DFT results

DFT (PBEsol) gives the band of the rock of CH3 bonded to Si (the higher in wavenumber of 2 such; 4 modes per cell) at the reacting site after the step O-H* + SiMe3(NC4H8) → O-SiMe2(NC4H8)* + CH4 on α-cristobalite SiO2(101) surface with 4.9 single silanol groups per nm² (cell area 1.6 nm²) (remark: not checked against measurements; the product may have lower forms; rough, from few k-points) an infrared intensity per cell, sum of the two in-plane polarizations of 330 km/mol.